First-principles data

With r2SCAN+rVV10, we obtain for Al-doped polar orthorhombic ZrO$_{2}$ (Pca2₁) with Al on 18.8% of cation sites and charge-compensating vacancies on 4.69% of O sites (fully relaxed, one Zr$_{26}$Al$_{6}$O$_{61}$ special quasirandom structure (SQS), single-domain, x_1 along the long axis and x_3 along P, with P referenced to fluorite) (remark: not checked against measurements; the polar phase is strongly distorted) a piezo coefficient d31 of 2.2 pm/V, a piezo coefficient d32 of -3.1 pm/V, a piezo coefficient d15 of 1.9 pm/V and a piezo coefficient d24 of 22.4 pm/V.

With HSE06, we obtain for polar orthorhombic (Pca21) HfO2 with Mo on 12.5% of the cation sites and compensating vacancies on 6.25% of the cation sites (stress-free, one quasi-random Hf26Mo4O64 cell, single domain, axis 1 the long one and 3 along the polarization as counted from fluorite) (remark: not checked against measurements; uncertain, as one strain is very soft) a piezo coefficient d31 of -10.9 pm/V, a piezo coefficient d32 of -0.9 pm/V, a piezo coefficient d15 of -13.5 pm/V and a piezo coefficient d24 of 7.9 pm/V.